Calculated properties

DFT-PBE predicts that zincblende AlN (remark: doubtful) has a directionally averaged hole effective mass (harmonic mean) of 0.662 m_0.